crystal & symmetry & system & theory & result & experimental value \\
\hline
lithium chromium technetium oxide (LiCrTcO$_{4}$) & Cmc2$_{1}$ & transition: Néel & r²SCAN+U fit to orders & mean-field Néel temperature T_N from energy mapping 402 K; Curie-Weiss temperature from energy mapping -471 K; magnon bandwidth from energy mapping 99 meV; magnon velocity from energy mapping 1.0 km s⁻¹ & - \\
B1 Co2 Cs1 O4 & P$\bar{6}$2c & transition: Néel & r²SCAN fit to orders & mean-field Néel temperature T_N from energy mapping 225 K; Curie-Weiss temperature from energy mapping -233 K; magnon bandwidth from energy mapping 20 meV; magnon velocity from energy mapping 7.9 km s⁻¹ & - \\
potassium manganese bromide (KMnBr$_{3}$) & I4/mcm & transition: Néel & r²SCAN+U+rVV10 fit to orders, mean field & mean-field Néel temperature T_N from energy mapping 106 K & - \\
cubic perovskite AgNiF$_{3}$ & Pm$\bar{3}$m & transition: Néel & r²SCAN+U fit to orders, mean field & mean-field Néel temperature T_N from energy mapping 303 K & - \\
cesium cobalt chloride (CsCo$_{2}$Cl$_{5}$) & P31m & - & r²SCAN+U+rVV10 fit to orders, mean field & mean-field Néel temperature T_N from energy mapping 43 K & - \\
cesium nickel bromide & Pm$\bar{3}$m & transition: Néel & r²SCAN+rVV10 fit to orders, mean field & mean-field Néel temperature T_N from energy mapping 789 K & - \\
cobalt titanate & R3c & transition: Néel & r²SCAN+U fit to orders, mean field & mean-field Néel temperature T_N from energy mapping 40 K & - \\
NaMn2AsTe & I41md & transition: Néel & r²SCAN+rVV10 fit to orders, mean field & mean-field Néel temperature T_N from energy mapping 1370 K & - \\
C1 Mn2 N2 O1 & C2 & transition: Néel & r²SCAN fit to orders, mean field & mean-field Néel temperature T_N from energy mapping 502 K & - \\
manganese(II) oxide & P321 & transition: Néel & r²SCAN+U fit to orders, mean field & mean-field Néel temperature T_N from energy mapping 920 K & - \\
Sr2Fe2O5 & Cmmm & transition: Néel & r²SCAN+U fit to orders, mean field & mean-field Néel temperature T_N from energy mapping 1180 K & - \\
vanadium monoxide & Pmmn & - & r²SCAN fit to orders, mean field & mean-field Néel temperature T_N from energy mapping 1812 K & - \\
monoclinic vanadium sesquioxide & - & transition: Néel & r²SCAN+U fit to orders & mean-field Néel temperature T_N from energy mapping 355 K; Curie-Weiss temperature from energy mapping -135 K; magnon bandwidth from energy mapping 116 meV; magnon velocity from energy mapping 22.1 km s⁻¹ & V2O3 (R-3c): Curie-Weiss temperature -600 K (powder, metallic state, below 400 K) \\
CsFeO2 & I-42d & transition: Néel & r²SCAN+rVV10 fit to orders, mean field & mean-field Néel temperature T_N from energy mapping 1968 K & - \\
potassium chromium silver arsenide (K$_{3}$Cr$_{2}$AgAs$_{4}$) & C2/m & transition: Néel & r²SCAN fit to orders, mean field & mean-field Néel temperature T_N from energy mapping 809 K & - \\
beta-sodium ferrite & - & transition: Néel & r²SCAN+U fit to orders & mean-field Néel temperature T_N from energy mapping 1138 K; Curie-Weiss temperature from energy mapping -1175 K; magnon bandwidth from energy mapping 117 meV; magnon velocity from energy mapping 35.6 km s⁻¹ & - \\